Computed values

According to DFT (r2SCAN), a Zn atom (bonded to 4 O; 3.08 Å from the defect) at interstitial H (charge +1; as a hydroxyl; nearest metals Zn at 2.3 Å, Zn at 2.5 Å, In at 2.7 Å, Ga at 2.9 Å and Ga at 3.0 Å) in a-In–Ga–Zn–O with cation ratio In:Ga:Zn = 2:2:1 (remark: such values missed their lab check; a learned potential made the glass; includes a lasting rearrangement of the glass) has a ⁶⁷Zn quadrupole coupling constant (C_Q) of -20.6 MHz and an electric field gradient asymmetry parameter of 0.26.
At the r2SCAN + Landauer transport level, the θ-CuAl2 (-5 -3 4)/(-3 2 1) asymmetric 31° grain boundary doped with interstitial oxygen (site 46 of 88, sorted from most to least stable with an ML potential, 0.91 solute atoms nm⁻²) (remark: this method missed its lab check on pure metals' clean boundaries) shows an increase in resistance-area product over the clean boundary of 0.083 fΩ m², a RA product of 1.08 fΩ m², a mean electron reflectivity seen from the (-5 -3 4) grain of 51.4 %, a mean electron reflectivity seen from the (-3 2 1) grain of 49.9 % and a conductance per area from the Landauer formula of 0.4676 ×10¹⁵ S/m².
According to PBE0-D3(BJ) on r2SCAN+rVV10 geometries, the reaction Si-O + HCl → Si-Cl + H-O of one molecule with one Si-O bond in fluorinated silicate glass (SiOF) containing 7 at.% F (Si36F8O68 cell) (lowest value found among bonds of this type) (remark: barely checked against measurements; the glass is a bond-switching model; probably about 0.2 eV too low, to judge by coupled cluster on molecules) has an energy of the transition state with respect to the separated reactants (free molecule and glass) of 0.88 eV.
At the r2SCAN+rVV10 level, the reaction HfCp2Cl2 → C10H9Cl2Hf* + H* (by C-H scission; HfCp2Cl2 = dichlorobis(cyclopentadienyl)hafnium) at a full inhibitor layer of aniline (bound by aniline → C6H6N* + ½ H2; 2.0 per nm²) on bare W(110) surface (cell footprint 1.48 nm²) shows a Bader partial charge on the reacting C atom in the transition-state structure of -0.29 e and a Bader partial charge on the reacting H atom in the transition-state structure of -0.06 e.
At the r2SCAN on r2SCAN+rVV10 geometries level, a freestanding ZrO2 membrane with (110) faces and 8 cation layers, derived from the monoclinic P21/c polymorph (double-sided HF adsorption, 3 per side per 39 Å² cell) (remark: not checked against measurements; sensitive to the arrangement of H) shows a magnitude of the vacuum-level offset between the two faces of 0.00 eV.
At the optB88-vdW//rev-vdW-DF2 level, the decomposition step of surface-bound cyclic C(CH2CH3)(O)CCHCHCH to cyclic C(CH2CH3)(O)CCCHCH plus adsorbed H on Ru(10-15) (remark: not checked against measurements) shows a reaction energy E_rxn, non-interacting separate adsorbates of -0.15 eV.
According to TASK on r2SCAN geometries, SiC (polytype 4H, P63mc) with 7.6×10²⁰ cm⁻³ of Ge impurities at 1.56% occupancy of the C sublattice (neutral dopant in a periodic supercell, quasi-cubic site with 4 Si neighbors, undoped r2SCAN lattice parameters, 3m site symmetry, without SOC) (remark: not checked against measurements; another form is close in energy, and other methods may prefer it; the valence band edge is ill-defined) has a mean energy of the Ge p level in the valence band (above the valence band edge) of -0.010 eV, a bottom of the Ge p level in the valence band (above the valence band edge) of -0.11 eV, a top of the Ge p level in the valence band (above the valence band edge) of 0.19 eV, a filling of the Ge p level in the valence band of 100 % and a share on Ge of the Ge p level in the valence band of 27 %.
According to HSE06 at r2SCAN's lattice, O on N's site next to interstitial H in wurtzite AlN (P63mc) (charge 0, Cs symmetry) has a mean H–Al distance (defect H to 2 Al neighbours) of 1.693 Å and a mean O–Al distance (defect O to 2 Al neighbours) of 1.873 Å.
According to r2SCAN ΔSCF on r2SCAN+rVV10 geometries, an I atom (bonded to Si of the surface; accepting an H bond from N) of reacted HfI4 (split into HfI3 (on N) and I (on Si)) on amorphous Si3N4 with NH2 and NH surface densities of 4.3 and 4.3 nm⁻², respectively (θ = 0.86 nm⁻²) (remark: not checked against measurements; one small patch, and a learned potential made the glass; the surface is metastable, as it has a lower form; other products may be lower) has an I 3d5/2 BE shift (reference: I attached to Hf in HfI4 vapor) of -2.70 eV, an I 3d5/2 binding-energy shift excluding final-state relaxation, relative to I bound to Hf in gaseous HfI4 of -1.78 eV and a screening contribution to the I 3d5/2 binding energy shift with respect to I bound to Hf in gaseous HfI4 of -0.92 eV.
At the transition-state theory on r2SCAN+rVV10 level, the reaction butanal → C4H7O* + H* (by C-H scission, on the surface's metal atoms) on bare TiN(100) surface (10 Pa gas pressure, 1.16 nm² cell) (remark: this method missed its lab check on sticking probabilities; assumes that the H is carried off) shows a log10 of the net rate per site in s⁻¹ at 150 °C, ignoring competing reactions of 1.4, a log10 of the net rate per site in s⁻¹ at 250 °C, ignoring competing reactions of 3.6, a log10 of the net rate per site in s⁻¹ at 350 °C, ignoring competing reactions of 3.4 and a log10 of the net rate per site in s⁻¹ at 450 °C, ignoring competing reactions of 2.9.
According to r2SCAN+rVV10, HNMe2 adsorbed on bare rutile TiO2(110) (0.87 intact molecules per nm²) (remark: depends on the slab's thickness) has an adsorption energy E_ads (negative = exothermic) of -1.77 eV.
At the RPBE on rescaled r2SCAN geometries level, the Al-C pair (Al on Ir's site and interstitial C) in Ir (Fm-3m) (108-site supercell, 2.18 Å apart, sharing 4 host neighbours, C beside 5 Ir) (remark: not checked against measurements; the interaction reaches far, so further shells and periodic images may matter) shows a binding energy E_b (positive values indicate an attractive interaction) of 0.005 eV.
At the hybrid DFT (HSE06) level, V_Ge in zinc-blende Si0.5Ge0.5 (ordered alloy, charge state -1, S = 1/2, approximately Cs symmetry) (remark: a lower, rearranged state exists; the state is in doubt; the ground state is unsure) shows a total germanium spin population of 0.29 electrons and a total silicon spin population of 0.71 electrons.
According to CCSD(T)//ωB97X-D3(BJ), the electron-induced heterolytic cleavage CHF2Br → CHF2⁺ + Br⁻ in the gas phase (remark: not checked against measurements) has a thermodynamic threshold (T = 0 K) of 8.34 eV.
At the r2SCAN+rVV10 with HSE06 band edges level, N_Sb in aluminum antimonide (remark: a charge may not be stable; spin-orbit coupling matters here, and is left out) shows an E(-1/-2) - E_VBM of 1.67 eV and an E_CBM - E(-1/-2) of 0.09 eV.
According to r2SCAN+rVV10//rev-vdW-DF2, SiH2I2 adsorbed on C54-TiSi2(111) with Si termination (remark: the same calculation in rev-vdW-DF2 missed its lab check on binding energies; a pose with a barely broken bond is lower; some starts fell apart, so it may be short-lived) has a harmonic Gibbs free energy of adsorption at 10 Pa and 200 °C of 0.78 eV, a harmonic Gibbs free energy of adsorption at 10 Pa and 300 °C of 1.03 eV and a harmonic Gibbs free energy of adsorption at 10 Pa and 400 °C of 1.29 eV.
According to r2SCAN-D4/SMD//B3LYP-D4 with 12 explicit outer waters, the deprotonation of [NbO(C3H2O4)(OH)(H2O)2] to [NbO(C3H2O4)(OH)2(H2O)]⁻ and H⁺ in aqueous solution (ligand, in any protonation state: malonate) (remark: the same calculation in ωB97M-V/SMD missed its lab check; the method's mean absolute error on like measurements is 2.6 log units) has an acid dissociation constant (pKa) at 25 °C of 0.3.
According to r2SCAN with HSE06 band edges, P_i in gallium nitride (using elemental reference phases for the atomic chemical potentials) (remark: a lower state may be missing; not checked against measurements) has a formation energy ΔE_f with the Fermi level at the center of the bandgap of 6.59 eV and a thermodynamically stable charge state at E_F = E_VBM + E_g/2 of 1 e.
At the rev-vdW-DF2 level, the reaction Pt(acac)2(g) + 2 SiH3Cl(g) → PtSi(s) + 2 CH3C(O)CHCCH2(g) + SiCl2(g) + 2 H2(g) + 2 H2O(g) (acac: acetylacetonate) (remark: this method missed its lab check, putting depositions too far uphill) shows a ZPE-uncorrected reaction energy (electronic energies only) of 2.10 eV, a Δ_rG at 200 °C, p_i = 1 bar for every gas of -1.23 eV, a Δ_rG at 300 °C, p_i = 1 bar for every gas of -1.87 eV and a Δ_rG at 400 °C, p_i = 1 bar for every gas of -2.51 eV.
At the DFT-PBEsol level, perovskite (SrTiO3)_4 containing 1 substitutional Zr at Ti positions (stress-free, space group P1, pseudocubic axes a ≤ b ≤ c, single domain at 0 K and fixed strain) (remark: the same calculation in r2SCAN+rVV10 missed its lab check; a very soft mode makes the permittivity uncertain along one axis; the cell is polar, so this may be a frozen ferroelectric's response; omits the quantum motion that keeps real SrTiO3 non-polar) shows a smallest principal static dielectric constant ε_s,min of 52.1, a median eigenvalue of the static permittivity tensor ε_s of 104 and a largest principal static dielectric constant of 115.
At the r2SCAN+rVV10 level, polar orthorhombic (Pca21) ZrO2 with Er on 6.25% of the cation sites and compensating vacancies on 1.56% of the O sites ((001) film, -2% biaxial strain, Zr30Er2O63 SQS cell, single domain, axis 1 = long axis, axis 3 ∥ P (fluorite reference)) (remark: not checked against measurements) shows an elastic tensor component C44 of 85 GPa, an elastic tensor component C55 of 86 GPa and an elastic tensor component C66 of 128 GPa.
At the r2SCAN-D4/SMD//B3LYP-D4 level, the reaction between H2SO4 and Ge(OH)3(OSiH3) in aqueous solution giving S(O)2(OH)(OGe(OH)3) and SiH3(OH) (1 molar in pure water, molecules treated as undissociated, explicit solvent omitted) (remark: checked against only a few measurements) shows a reaction free energy at 25 °C of 6.1 kJ/mol.
According to hybrid DFT (HSE06), a single H2 molecule in an interstitial position in amorphous 1:1 In-Ga oxide (site-averaged next to voids, Fermi level at E_c, reference state: gaseous H2) (remark: a learned potential made the glass; not checked against measurements) has a defect formation energy for undissociated H2 at charge 0 of 0.29 eV.
According to DD-PBE0, interstitial F in amorphous In-Ga oxide (In:Ga = 3:1) (Fermi level at the conduction band minimum, against ½F2) (remark: a learned potential made the glass; not checked against measurements) has a standard deviation of the defect formation energy across sites (q = -1) of 0.22 eV.
At the hybrid DFT (HSE06) level, an O vacancy holding one H in amorphous In-Ga-Zn oxide (In:Ga:Zn = 1:4:1) (mean over 6 sites with 3 Ga around the site, Fermi level at the conduction band minimum, against ½O2 and ½H2) (remark: a learned potential made the glass; not checked against measurements; some of its traps are shallow in r2SCAN, and may ionise in a larger cell) shows a formation energy of the defect in the -1 charge state of 4.55 eV.
At the DFT (r2SCAN) level, Ta3Sb (Pm-3n) (r2SCAN structure) shows an average carrier speed at the Fermi level of 4.11 ×10⁵ m/s.
According to r2SCAN+rVV10, a free-standing wurtzite (P6_3mc) ZnO(10-10) slab with 6 cation layers (2×1 lateral supercell (A = 34 Å²), top and bottom surfaces each carrying 3 HF) (remark: not checked against measurements) has a surface relaxation of the metal-layer spacing d_1,2 compared with the bulk crystal (first layer outermost, mean of both surfaces) of 2.1 %, a surface relaxation of the metal-layer spacing d_2,3 compared with the bulk crystal (first layer outermost, mean of both surfaces) of 0.2 % and a surface relaxation of the metal-layer spacing d_3,4 compared with the bulk crystal (first layer outermost, mean of both surfaces) of 0.1 %.
According to harmonic transition-state theory on rev-vdW-DF2, SiHF2(ads) → SiHF(ads) + F(ads) on the Mo(111) surface (remark: this method missed its lab check on barriers) has a decadic logarithm of the forward rate coefficient in s⁻¹ at 200 °C of 9.1, a decadic logarithm of the forward rate coefficient in s⁻¹ at 300 °C of 9.8, a decadic logarithm of the forward rate coefficient in s⁻¹ at 400 °C of 10.4 and a log10 of the reverse rate constant in s⁻¹ at 300 °C, per site at unit coverages of 8.1.
According to r2SCAN+rVV10, 1,5-cyclooctadiene adsorbed on bare Cu(111) (1.14 intact molecules per nm²) has a shortest nonbonded distance from H of the adsorbed species to Cu of the substrate surface of 2.38 Å.
According to ωB97M-V//ωB97X-D3(BJ), gaseous Si(CH2SiMe3)Cl2 (name: dichloro(trimethylsilylmethyl)silicon) (remark: not checked against measurements) has an AIE of 6.57 eV.
At the RPBE-D3//r2SCAN+rVV10 level, Cl2/Si(111):H, with each top-layer Si bonded to a single H (coverage 0.87 per nm², reacted: split into 2 × Cl (on Si), 1 Cl-Cl bond opened) (remark: not checked against measurements; other products may be lower) shows a reactive chemisorption energy, gas-phase reference (negative = exothermic) of -2.25 eV.
At the DFT (r2SCAN) level, wurtzite Ga0.75Sc0.25N with Y on 8.33% of the cation sites (stress-free, one quasi-random Ga32Sc12Y4N48 cell) (remark: not checked against measurements) shows a clamped static relative permittivity perpendicular to the c axis of 11.00 and an ε_∥(0) for E ∥ c at fixed strain of 14.02.